Calculated properties

Task: estimate the RPBE on rescaled r2SCAN geometries result for an unsupported Ø 0.43 nm nanowire with [001] axial orientation, made of Al3 Ti1 (I4/mmm) (Al3Ti-type (D022), 8 atoms per axial period, composition Al6Ti2) (remark: partly reconstructed from the ideal cut).
Answer: maximum magnetic moment per atomic site 1.47 μ_B, lowest site magnetic moment (largest moment taken as positive) -0.03 μ_B and sum of local magnetic moments per 8-atom cell 2.94 μ_B

Task: estimate the DD-PBE0 on HSE06 geometries result for Mn on Hf's site in HfSiO4 (I41/amd) (charge -1, spin 2, about C2v symmetry, nucleus: Si with 4 O at 1.63 to 1.64 Å, 3.62 Å from the atom with the most spin, mean of 2 alike) (remark: the isotropic part lacks core polarization).
Answer: Fermi-contact hyperfine coupling a for silicon-29 -2.16 MHz and A_dip(²⁹Si) (A∥ = A_iso + 2A_dip) -0.42 MHz

Task: estimate the r2SCAN+rVV10 result for the reaction B-N + HBr → B-Br + H-N of one molecule with one B-N bond in SiBCN glass (H atomic fraction 8%, model stoichiometry Si28B24N54C8H10) (one representative bond, d(B–N) = 1.44 Å, attacked B bound to 2 N + 1 C, leaving N to 1 H + 2 B, angles to the bond at N = 104°, 114°) (remark: the glass is a bond-switching model; this glass's gap and easiest reactions may be those of defects; the molecule splits at another bond first).
Answer: ZPVE contribution to the reaction energy ΔE_r (w.r.t. the gas-phase reactant and guest-free glass) 0.15 eV

Task: estimate the rev-vdW-DF2 result for AlCl2 surface species on a NiAl(100) slab with aluminum termination.
Answer: d_min(Al_ads-Al_surf) 2.59 Å, minimum bond length from adsorbed-species chlorine to surface aluminum 2.32 Å and d_max(Al-Cl) within the adsorbate 2.40 Å

Q: What does PBEsol give for the band of the antisymmetric C-H stretch of CH2 bonded to C and N (2 modes per cell) at the reacting site after the step O-H* + SiMe3(NEt2) → O-SiMe2(NEt2)* + CH4 on a-SiO2 terminated by OH at an areal density of 4.1 nm⁻² (slab model with a cell area of 1.5 nm²) (remark: not checked against measurements; one small patch, and a learned potential made the glass; the product may have lower forms; rough, from few k-points)?
A: The in-plane infrared intensity I_x + I_y per cell is 8.0 km/mol.

Q: What does r²SCAN give for an O atom (bonded to 4 In; 3.80 Å from the defect) at interstitial H (charge +1; as a hydroxyl; nearest metals In at 2.7 Å, Zn at 2.7 Å, Zn at 2.8 Å, In at 2.8 Å and In at 2.9 Å) in a-InGaZnO (In:Ga:Zn = 4:1:1) (remark: such values missed their lab check; a learned potential made the glass)?
A: The ¹⁷O NMR quadrupolar coupling parameter C_Q is -2.65 MHz and the quadrupolar asymmetry is 0.30.

Q: What does optB88-vdW//rev-vdW-DF2 give for the reaction MoO* → Mo* + O* on Si-terminated Mo3Si(110) precovered with 14.8 Si per nm² (periodic surface cell of 1.35 square nanometres) (remark: the same calculation in rev-vdW-DF2 missed its lab check on clean surfaces' barriers; the surface itself rearranges; the layer has a lower arrangement that the search missed; the barrier may be too high, as the path starts above the reactants' lowest state; the saddle has no imaginary mode on a rigid slab; a lower path, on which other bonds change too, may exist)?
A: The reverse reaction barrier with respect to separately adsorbed products is 1.57 eV.

Q: What does rev-vdW-DF2//r2SCAN+rVV10 give for the reaction FeCl2* + F* + SiCl4(g) → FeCl3* + SiFCl3(g) at a top Fe atom (originally bonded to 5 F) on fivefold site of FeF3(01-12) (in-plane supercell area: 1.33 nm2) (remark: not checked against measurements; a state may be metastable)?
A: The energy change on ligand uptake is 0.16 eV.

Q: What does rev-vdW-DF2 give for an ordered monolayer of the carboxylic acid C13H10O2 (R-COOH → RCOO* + ½ H2, R = biphenyl-4-yl) on bare RuAl(110) (remark: not checked against measurements; r2SCAN+rVV10's magnetism here may be an artefact; a small difference, which magnifies errors)?
A: The differential reaction energy per molecule from 3.19 to 3.99 molecules/nm² (negative = favorable) is -2.4 eV.

Q: What does B2GP-PLYP-D3(BJ)//ωB97X-D3(BJ) give for gaseous MoCl5(NMe3) (name: pentachloro(trimethylamine)molybdenum) (remark: not checked against measurements; this method's vertical and adiabatic electronic energies are in an impossible order, so at least one is poor)?
A: The IP_vert is 8.10 eV and the first adiabatic ionization energy (cation fragmented but still loosely held together) is 8.28 eV.

Task: estimate the r2SCAN+rVV10 result for a shorted capacitor of polar (Pca21) Hf0.5Zr0.5O2 (001) between ZrN(001) electrodes (8 cation planes thick, ordered alloy, rock-salt ZrN strained to fit the film, abrupt single-domain model, polarization counted from cubic fluorite, polarized from bottom to top, with one O moved from the film's outermost layer into the electrode at the top interface, one per 53 Å², neutral cell, planes counted from the interface that the polarization points away from) (remark: not checked against measurements).
Answer: ΔE_band relative to E_F at cation plane no. 7 (defective − defect-free) -0.03 eV and ΔE_band relative to E_F at cation plane no. 8 (defective − defect-free) 0.44 eV

Q: What does HISS give for the S-vacancy pair (SN–VAl) in 2H-AlN (total magnetic moment 1 μB for q = -1 and 0 μB for q = -2) (remark: from an extrapolated curve; such barriers missed their lab check, and real ones can be far lower)?
A: The height of the crossing point above the initial-state minimum in the configuration coordinate diagram, hole capture at q = -2 is 1.43 eV.

Task: estimate the PBE0-D3(BJ)//ωB97X-D3(BJ) result for the reactant-side complex (gas-phase protolysis, NbF5 + CH3CH2OH → Nb(CH3CH2O)F4 + HF) (spin-zero state) (remark: not checked against measurements).
Answer: H − H(separated reactants) at 298 K -89.8 kJ/mol

Task: estimate the LAK on r2SCAN geometries result for a Ga atom (bonded to 4 O; 3.93 Å from the defect) at an O vacancy holding one H (charge +1; as H on metal; the missing O was bonded to 1 In and 2 Ga; nearest metals Ga at 1.6 Å, In at 2.2 Å, Ga at 2.8 Å, In at 3.4 Å and Ga at 3.6 Å) in amorphous In-Ga oxide (In:Ga = 1:1) (remark: such values missed their lab check; a learned potential made the glass; includes a lasting rearrangement of the glass).
Answer: ⁷¹Ga C_Q 25.2 MHz

Q: What does r²SCAN give for an In atom (neighbours O at 2.11, 2.14, 2.15, 2.20, 2.24 and 2.30 Å; nearest metal Ga at 2.96 Å; 3.69 Å from the defect) at interstitial H (charge +1; as a hydroxyl; nearest metals In at 2.7 Å, In at 2.7 Å, In at 2.8 Å, In at 2.9 Å and In at 3.0 Å) in amorphous indium-gallium oxide (3:1 In:Ga) (remark: not checked against measurements; a learned potential made the glass; includes a lasting rearrangement of the glass; without the cell's charged background, about 0.2 eV higher per unit of positive charge; with the core hole its sign may differ)?
A: The In 1s XPS binding energy shift (initial-state approximation) referenced to the mean of all In sites in the defect-free film is -0.18 eV and the initial-state ΔBE(In 1s) vs. the same atom without the defect is 0.18 eV.

Task: estimate the HSE06 ΔSCF result for a C atom (bonded to 3 Si at 1.85 to 1.86 Å and 1 Sb at 2.16 Å; bonded to the added Sb; 1.4 Å into the 4H-SiC from the interface at the Si face (0001) of 4H-SiC) at a Si dangling bond (backed by three C) with Sb in place of the Si (charge 0; 0.3 Å into the 4H-SiC from the interface at the Si face (0001) of 4H-SiC) in a stack of SiO2 on the polar planes of SiC (4H polytype) (remark: atoms' shifts narrowly missed their lab check; one small model of the interface).
Answer: shift in the carbon 1s core-electron binding energy from its mean inside the pristine 4H-SiC -0.17 eV

Q: What does HISS give for the N-vacancy pair (NO–VZn) in B4 ZnO (net magnetization 0 μB (q = +3), 1 μB (q = +2), metastable geometry for q = +2) (remark: it has rearranged away from the named sites; the same atoms are lower as another defect; one charge is never the lowest (negative U); this method missed its lab check)?
A: The (+3/+2) level relative to the valence band maximum is 1.72 eV and the (+3/+2) level's depth below the conduction band minimum is 1.74 eV.

Task: estimate the PBEsol ΔSCF on HSE06 geometries result for an added Al atom (bonded to 5 O at 1.80 to 2.05 Å; 3.1 Å into the amorphous In2O3 from the interface) at Al on In's site with added H (charge +1; 3.5 Å into the amorphous In2O3 from the interface) in a stack of HfO2 on In2O3 (both amorphous) (remark: atoms' shifts narrowly missed their lab check; one small model of the interface; includes a wider rearrangement of the stack).
Answer: Al 2p core-electron binding energy (CEBE) relative to E_v of amorphous In2O3, after one-point calibration to experiment 72.56 eV

Q: What does optB86b-vdW on r2SCAN geometries give for vacancy-mediated Bi diffusion in Si2 Ti1 (Cmcm) (substituting for Si, with an Si vacancy partner, cell setting a < c < b) (remark: not checked against measurements)?
A: The binding energy of the solute–vacancy pair (positive values mean binding) is 1.00 eV.

Q: What does HSE06 + transition-state theory with a kT/h prefactor give for an intact Si–O bond near the interface between HfO2 and Si(001) (0.4 Å into the Si from interface 1, the upper (001) face of Si against HfO2, total charge 0, reaction: Si-O + H2 → Si-H + H-O) (remark: one path at one site in one model; not checked against measurements)?
A: The log10(k_f/s⁻¹) with zero-point energy correction at 125 °C is -14.4 and the log10(k_f/s⁻¹) with zero-point energy correction at 400 °C is -3.0.

Task: estimate the r²SCAN result for one excess Ca atom in amorphous Si-rich silicon nitride (SiN) hydrogenated to 13 at.% H (q = 0, mean over supercells) (remark: not checked against measurements; the glass is a bond-switching model; charge or spin leaves the guest in some cells; a lower path may be missing).
Answer: effective migration barrier over 10 Å, measured from the lowest site 2.44 eV

Task: estimate the HSE06 result for the Ca-Ca pair (CaY–CaY) in C-type Y2O3 (charge -1, spin 1/2, on the Y site with 6 O at a mean 2.28 Å and the Y site with 6 O at a mean 2.28 Å, about C1 symmetry, nucleus: Ca with 6 O at 2.24 to 2.63 Å, part of the defect, 2.63 Å from the atom with the most spin) (remark: this charge is never the stable one; the isotropic part lacks core polarization).
Answer: isotropic hyperfine coupling constant a_iso of ⁴³Ca 4.24 MHz and anisotropic ⁴³Ca hyperfine constant b (A∥ = a + 2b) -0.97 MHz

Q: What does LAK on r2SCAN geometries give for an O atom (neighbours Ga at 1.82 Å (which has 4 O), Ga at 1.87 Å (5 O), Ga at 2.03 Å (5 O); 2.81 Å from the defect) at an O vacancy (charge 0; the missing O was bonded to 1 In and 2 Ga; nearest metals Ga at 1.8 Å, In at 1.8 Å, Ga at 2.6 Å, Ga at 3.3 Å and Ga at 3.3 Å) in a-InGaZnO (In:Ga:Zn = 1:4:1) (remark: such values missed their lab check; a learned potential made the glass)?
A: The ¹⁷O NMR quadrupolar coupling parameter C_Q is 4.67 MHz and the quadrupolar asymmetry is 0.54.

Q: What does HISS give for S on Si's site next to interstitial O in diamond cubic Si (Fd-3m) (net spin 1 μB at charge +1 and 0 μB at charge 0, in a metastable form at charge 0) (remark: such barriers missed their lab check, and real ones can be far lower)?
A: The classical electron trapping barrier from configuration-coordinate potential energy curves, defect charge +1 before capture is 0.03 eV and the electron capture barrier from Marcus theory (initial charge state +1) is 0.00 eV.